the gas-phase protolysis Ir(hfac)(CO)2 + HCOOH → Ir(HCOO)(CO)2 + Hhfac, Hhfac: hexafluoroacetylacetone (enol), hfac: hexafluoroacetylacetonate; ωB97X-D3(BJ); reacting Ir-O bond length in reactant 1 2.05 angstrom; Ir–O Mayer bond order in the first reactant (reacting bond) 0.88; Hirshfeld charge of Ir in the first reactant 0.10 e; reacting H-O bond distance in reactant 2 0.97 angstrom; Mayer bond order of the reacting H-O bond in the second reactant 0.95
intermediate of the gas-phase ligand exchange Ir(acac)(CO)2 + TiCl4 → IrCl(CO)2 + Ti(acac)Cl3, singlet, with both the old and the new bonds; acac: acetylacetonate; ωB97X-D3(BJ); Ir–O distance (bond broken in the reaction) 2.12 angstrom; iridium-oxygen bond order from Mayer analysis for the bond that the reaction breaks 0.23; Ti–Cl distance (bond broken in the reaction) 2.46 angstrom; titanium-chlorine bond order from Mayer analysis for the bond that the reaction breaks 0.65; Ir–Cl distance (bond formed in the reaction) 2.38 angstrom; Ir-Cl Mayer bond order (bond formed by the reaction) 0.48